* Cu2MoSe4, sheet: HSE12s ionization energy 5.98 eV
* Cd4S3Se (010) surface (#31), 14.4 Å slab: HSE06 ionization energy 6.39 eV
* BaZnSi (11-20) surface (#194), 8.6 Å slab: r2SCAN+D3(BJ)-ATM ionization energy 2.98 eV
* As2O3, As-site Si (site 2 of 2) in a sheet, site fraction 1/8: HLE17 (remark: doubtful) ionization energy 6.76 eV
* MgNiO3 (Pnma), (100) surface, 5.1 Å film: PBEsol ionization energy 6.04 eV
* BaCF (010) surface (#12), 6.5 Å slab: r2SCAN ionization energy 4.02 eV
* PtTeSe4 (#2), sheet, 3L: rVV10 ionization energy 5.16 eV
* AuSnSbTe3 (010) surface (#11), 8.6 Å slab: r2SCAN ionization energy 4.81 eV
* KLi2AsBr6 (R-3), (11-20) surface, 13.4 Å film: LDA ionization energy 6.88 eV
* NaP, (001) film, ~10 Å thick, outermost Na replaced by K: PBEsol ionization energy 1.71 eV
* WTe2 (#187), sheet, number of layers: 1: r2SCAN+rVV10 ionization energy 4.88 eV
* Pb3SnSe2Te2 (010) surface (#8), 11.0 Å slab: r2SCAN ionization energy 4.60 eV
* Bi2Sb2S3Te3 (Pm), sheet, 1 layer: rVV10 ionization energy 5.50 eV
* InMnVF6 (P312), (11-20) surface, 8.2 Å film: PBEsol ionization energy 4.47 eV
* Pt2SSe3, neutral missing Pt atom (next to 2 S and 4 Se) in a sheet, 24-atom simulation cell: TM ionization energy 5.31 eV
* Al4P2AsSb (11-20) surface (#156), 8.0 Å slab: PBEsol+D3(BJ) ionization energy 5.22 eV
* ZnBi2O6 (11-20) surface (#162), 10.9 Å slab: optPBE-vdW ionization energy 7.91 eV
* Rb2Cd2OSe2 (010) surface (#12), 4.3 Å slab: PBEsol ionization energy 3.05 eV
* Mg3N2 (R-3c), (11-20) surface, 10.8 Å film: r2SCAN ionization energy 2.96 eV
* Sc2CrH6 (111) surface (#225), 15.0 Å slab: HISS ionization energy 3.69 eV
* Ba4SbBr5 (110) surface (#12), 14.2 Å slab: HSE06 ionization energy 4.15 eV
* RbKSc2As2O (100) surface (#107), 8.7 Å slab: r2SCAN+D3(BJ)-ATM ionization energy 1.94 eV
* RuPSe (010) surface (#14), 11.8 Å slab: r2SCAN+D3(BJ)-ATM ionization energy 4.88 eV
* In7GaSe5S3 (Pm), sheet, 2 layers: r2SCAN+rVV10 (remark: doubtful) ionization energy 5.90 eV